Computed values

tetragonal Au1 Sc2 Zn1 (space group P4/mmm)
functional: DFT-r2SCAN
reflectance (450 nm): 37 %
reflectance (550 nm): 44 %
reflectance (633 nm): 45 %
reflectance (650 nm): 46 %

cubic Al1 Ni1 Ti1 Zn1 (space group F4̄3m)
functional: DFT-r2SCAN
formation energy: -0.4 eV/atom

tetragonal F5 K1 O1 Rb2 Ti1 (space group I4mm)
functional: DFT-r2SCAN
distance to the next valence band: 0.00 eV

rhombohedral H1 P1 Ra1 (space group R3m)
functional: r2SCAN+rVV10
electron effective mass: 0.48 m_e

tetragonal Nb1 Pt14 W1 (space group P4/mmm)
functional: DFT-r2SCAN
volume: 15 Å³/atom

tetragonal Pt1 Ta1 Zr2 (space group P4/mmm)
functional: DFT-r2SCAN
shear modulus: 36.2 GPa
Young's modulus: 101 GPa
Poisson ratio: 0.39
density: 12 g/cm³
hydrostatic bulk modulus: 157 GPa
universal anisotropy index: 7.5

monoclinic C3 Cr4 Mo2 Zn3 (space group C2/c)
functional: DFT-r2SCAN
magnetic moment: 0.0 μB/atom

orthorhombic Ni1 Pa2 S5 Sc1 (space group Cmc2₁)
functional: DFT-r2SCAN
electrons per atom (filled shells, Ni 3d): 8.8
band centre from the Fermi level (filled shells, Ni 3d): -2.36 eV
electrons per atom (filled shells, Sc 3d): 1.8
electrons per atom (filled shells, Pa 6d): 2.6
electrons per atom (filled shells, Pa 5f): 1.9
band centre from the Fermi level (filled shells, Pa 5f): -1.67 eV

tetragonal Eu1 F1 I1 (space group P4/nmm), Eu-151 Mossbauer data
functional: r2SCAN+rVV10
isomer shift against EuF3 (Eu): -14.2 mm/s
quadrupole coupling (Eu): 9.84 mm/s
field gradient Vzz (Eu): 7.83 ×10²¹ V/m²
field gradient's asymmetry (Eu): 0.00

Sc3GaO6 (space group R-3)
functional: DFT-r2SCAN
shear modulus: 85.7 GPa
Young's modulus: 223 GPa
Poisson ratio: 0.30
density: 4.39 g/cm³
hydrostatic bulk modulus: 189 GPa
universal anisotropy index: 0.27

monoclinic N1 Sb1 Zn1 (space group Cm)
functional: r2SCAN+rVV10
nearest neighbours (N–N): 1.10 Å
nearest neighbours (Zn–Zn): 2.60 Å
nearest neighbours (Zn–Sb): 2.67 Å

AuSCl (space group P-1)
functional: r2SCAN with spin–orbit coupling
r2SCAN gap with the coupling: 0.48 eV

Pt2Ga2Bi (space group I4/mmm)
functional: DFT-r2SCAN
electrons per atom (filled shells, Pt 5d): 9.0
band centre from the Fermi level (filled shells, Pt 5d): -3.74 eV
electrons per atom (filled shells, Ga 4s): 1.1
band centre from the Fermi level (filled shells, Ga 4s): -7.44 eV
electrons per atom (filled shells, Ga 4p): 2.0
electrons per atom (filled shells, Bi 6s): 1.9

tetragonal Ag1 Al8 Sc2 (space group P4/mmm)
functional: DFT-r2SCAN
volume: 18 Å³/atom

WMnCo2 (space group P4/mmm)
functional: DFT-r2SCAN
absorption of a small sphere in water (400 to 700 nm): 8.2 μm²/μm³
absorption of a small sphere in water (700 to 1350 nm): 4.7 μm²/μm³

hexagonal Al1 Ba1 Cu2 (space group P6₃/mmc)
functional: DFT-r2SCAN
quadrupole coupling size (Cu): 32.2 MHz
highest NQR line (Cu): 16.1 MHz
field gradient Vzz (Al): 3.33 ×10²¹ V/m²
field gradient's asymmetry (Al): 0.00
quadrupole coupling size (Al): 11.8 MHz
highest NQR line (Al): 3.54 MHz

triclinic B2 O8 Sr4 (space group P1̄)
functional: r2SCAN shifted to the HSE06 gap
refractive index at long wavelengths: 1.66
electronic permittivity: 2.77
refractive index at 589 nm: 1.68
birefringence at long wavelengths: 0.084
birefringence at 589 nm: 0.087
Abbe number: 58

glauberite (sodium calcium sulfate)
functional: DFT-r2SCAN
elastic constant (C44): 36.6 GPa
elastic constant (C55): 22.7 GPa
elastic constant (C66): 42.1 GPa
elastic constant (C15): 7.6 GPa
elastic constant (C25): 0.7 GPa
elastic constant (C35): 3.6 GPa

monoclinic Ba8 O14 Pt1 Si2 (space group C2/m)
functional: DFT-r2SCAN
computed band gap: 2.7 eV

orthorhombic Ga6 Ni6 Zr1 (space group Immm)
functional: DFT-r2SCAN
resistivity times mean free path along worst axis: 24.4 ×10⁻¹⁶ Ω m²
spin polarisation of current: -2 %

triclinic C₁₆H₁₂O₁₀ (space group P1̄)
functional: r2SCAN+rVV10
electrons per atom (filled shells, C 2p): 2.5
band centre from the valence band top (filled shells, C 2p): -5.28 eV
electrons per atom (filled shells, H 1s): 0.5
band centre from the valence band top (filled shells, H 1s): -6.68 eV
electrons per atom (filled shells, O 2p): 4.6
band centre from the valence band top (filled shells, O 2p): -4.29 eV

rhombohedral Ba1 La1 Pt2 (space group R3̄m)
functional: DFT-r2SCAN
nearest neighbours (La–Pt): 2.98 Å
nearest neighbours (Ba–Pt): 3.22 Å

monoclinic Co2 Ir1 Ni2 (space group C2/m)
functional: DFT-r2SCAN
magnetisation: 1.26 T
spin polarisation at Fermi level: -60 %

orthorhombic Al1 Au8 Sc2 (space group Immm)
functional: DFT-r2SCAN
unscreened plasma energy of free electrons: 4.61 eV
least unscreened plasma energy over polarisations: 2.92 eV
lowest plasmon: 11.53 eV
plasmonic quality −ε1/ε2 at 633 nm: 0.22
sunlight absorbed by an opaque piece: 37 %
daylight through a 10 nm film: 23 %

CaTi2O4-type magnesium chromite
functional: r2SCAN+U
electron density of states mass: 6.8 m_e
effective density of conduction states at 300 K: 4.5e+20 per cm³
distance to the next conduction band of its spin: 0.00 eV
hole mass: 5.9 m_e
hole density of states mass: 11 m_e
effective density of valence states at 300 K: 8.9e+20 per cm³

monoclinic tantalum oxydichloride (space group C2/m)
functional: r2SCAN+rVV10
mean Bader charge (Ta): 2.38 e
mean Bader charge (O): -1.19 e
mean Bader charge (Cl): -0.59 e

RbCrO3Cl (space group P21/c)
functional: r2SCAN shifted to the HSE06 gap
refractive index at 589 nm (perpendicular to the bc plane): 1.84
refractive index at 589 nm (along b): 1.90
refractive index at 589 nm (along c): 1.91

orthorhombic Ca2 Ga4 Y1 (space group Immm)
functional: DFT-r2SCAN
plasma frequency: 3.16 eV
rms Fermi velocity: 4.70 ×10⁵ m/s
resistivity times mean free path: 24.7 ×10⁻¹⁶ Ω m²
lowest plasma frequency: 1.74 eV
highest plasma frequency: 4.09 eV
resistivity times mean free path along best axis: 15.5 ×10⁻¹⁶ Ω m²

monoclinic C₃H₁₂GaP (space group P2₁/m)
functional: r2SCAN+rVV10
energy above hull: 144 meV/atom
cohesive energy: 3.54 eV/atom
density: 1.49 g/cm³

tetragonal Co1 Ir1 La1 P2 (space group I4̄m2)
functional: DFT-r2SCAN
quadrupole coupling size (Co): 22.7 MHz
highest NQR line (Co): 4.86 MHz
field gradient Vzz (P): -1.30 ×10²¹ V/m²
field gradient's asymmetry (P): 0.43

monoclinic Os3 Si5 U2 (space group C2/c)
functional: DFT-r2SCAN
computed band gap with spin-orbit coupling: 0.00 eV

ZnAu2(CN)8·8H2O (space group P-1)
functional: r2SCAN+rVV10
elastic constant (C11): 20.6 GPa
elastic constant (C12): 12.9 GPa
elastic constant (C13): 16.8 GPa
elastic constant (C22): 25.0 GPa
elastic constant (C23): 18.5 GPa
elastic constant (C33): 64.9 GPa